First-principles data

1. amorphous In-Ga-Zn oxide (In:Ga:Zn = 3:1:1), O atom (bonded to 3 In and 1 Zn at 2.02 to 2.15 Å), defect-free, quenched sample 6: r²SCAN (remark: such values missed their lab check; a learned potential made the glass) C_Q (e²qQ/h) of ¹⁷O -1.73 MHz, quadrupolar asymmetry 0.82
2. amorphous indium gallium oxide with an atomic In:Ga ratio of 1:5, O atom (bonded to 3 Ga; 3.06 Å from the defect) at interstitial H (charge +1; as a hydroxyl; nearest metals Ga at 2.3 Å, Ga at 2.5 Å, In at 2.8 Å, Ga at 2.8 Å and In at 3.3 Å): r²SCAN (remark: such values missed their lab check; a learned potential made the glass; includes a lasting rearrangement of the glass) C_Q (e²qQ/h) of ¹⁷O 4.84 MHz, quadrupolar asymmetry 0.70